Computed values

vdW-DF3-opt2 predicts that the Pd₂Te (001) surface (I4/mmm) (16.5 Å film) has a density of states within about 0.2 eV of the Fermi level of 0.566 states/eV per atom.
r2SCAN gives Zn₂SiGeP₃Sb (P1) a hole mass (harmonic mean over directions) of 0.215 m_e, a shear modulus (Hill average) of 49.38 GPa, a Young's modulus (Hill average) of 122.2 GPa, an energy of mixing from Zn2Si2P3Sb and Zn2Ge2P3Sb in the C2 structure of -0.046 meV/atom, a Poisson's ratio (Hill average) of 0.237 and a longitudinal speed of sound in a polycrystal of 5.738 km/s.